monoclinic yttrium aluminum nitride (YAl7N8) (space group #8), N vacancy (V_N), on the 2a site, fractional coordinates 0.7, 0, 0.01; DD-RSH-CAM (remark: further charges may be stable); (2+/3+) thermodynamic transition level above the valence band edge 1.83 eV; (2+/3+) thermodynamic transition level below the conduction band edge 3.40 eV; (+/2+) thermodynamic transition level above the valence band edge 1.98 eV; (+/2+) thermodynamic transition level below the conduction band edge 3.24 eV; (0/+) thermodynamic transition level above the valence band edge 4.56 eV; (0/+) thermodynamic transition level below the conduction band edge 0.67 eV